formula  space group  system  theory  remark  result
amorphous SiO<sub>2</sub> slab terminated with OH at an areal density of 4.1 nm⁻²  -  etch step (*O)SiF3 + Cl2(g) → *OCl + SiClF3(g) (Cl2 breaking the last Si-O back bond; once the site has reacted with 2 HF), surface Si with pre-reaction bonds to F of 1.56, 1.57 and 1.57 Å and to O of 1.60 Å, of which the 1.60 Å one breaks, lateral cell area 1.45 nm²  HSE06-D3(BJ)//r2SCAN+rVV10  not checked against measurements; one patch of a glass that a learned potential made; one site of one small amorphous model; the surface is metastable, as it has a lower form  E<sub>ads</sub> of the reactant (negative if bound) -0.27 eV; ΔE<sub>rxn</sub> with reactants and products at infinite separation 1.53 eV; rxn energy (sep. reactants → sep. products, best site found) 1.44 eV; reaction energy before product desorption (relative to isolated reactants) 1.35 eV; energy required to desorb the volatile reaction product 0.18 eV
Ni(CO)<sub>4</sub>* → Ni(CO)<sub>3</sub>* + CO* on the (110) face of NiAl, Al/Ni-terminated, with 4.3 C<sub>2</sub>H<sub>5</sub> nm⁻² preadsorbed  -  periodic surface cell of 0.94 square nanometres  harmonic transition-state theory on RPBE//rev-vdW-DF2  the layer rearranges into a higher form than its reference, and a lower one may exist; may be too fast, as any rise to the separated fragments isn't counted; the reactant is unbound in this method, so this means little  lg(k<sub>fwd</sub>/s⁻¹) at 200 °C 10.5; lg(k<sub>fwd</sub>/s⁻¹) at 300 °C 10.9; lg(k<sub>fwd</sub>/s⁻¹) at 400 °C 11.1
anatase TiO<sub>2</sub>  I4<sub>1</sub>/amd  Ni<sub>Ti</sub>, μ<sub>tot</sub>(q = -1) = 1 μB, μ<sub>tot</sub>(q = -2) = 2 μB  r2SCAN  -  mass-weighted lattice relaxation ΔQ between the -1 and -2 charge states 1.80 amu^½ Å; maximum ionic displacement between the -1 and -2 charge states 0.22 Å
adsorbed Ta monomer on Ir(111) stretched biaxially by 1.5%  -  -  transition-state theory on RPBE with r2SCAN+rVV10's prefactor  not checked against measurements  per-path rate constant for hopping in the lowest-barrier direction at 25 °C 740 s⁻¹; per-path rate constant for hopping in the lowest-barrier direction at 100 °C 61000 s⁻¹; per-path rate constant for hopping in the lowest-barrier direction at 250 °C 9.3e+06 s⁻¹; per-path rate constant for hopping in the lowest-barrier direction at 400 °C 1.5e+08 s⁻¹